Simulation summary

- Ta2N (space group P-3m1): RPBE N(E) within ~0.2 eV of E$_F$ 0.409 states/eV per atom, mean Fermi speed 6.244 10⁵ m/s
- B2 AuMg (space group Pm-3m): r2SCAN meta-GGA (remark: without LO-TO splitting) highest optical phonon frequency at Γ 199 1/cm
- Al$_3$N$_2$As (space group P3m1), using the Al$_3$N$_2$P cell parameters: DFT (PBE) N(E) within ~0.2 eV of E$_F$ 0.170 states/eV per atom
- ZrSiO$_4$ (space group F$\bar{4}$3m): DFT (PBE) enthalpy of formation -3.0 eV/atom; vs observed: ZrSiO4 (zircon, I41/amd): formation enthalpy -2033.4 kJ/mol (298 K)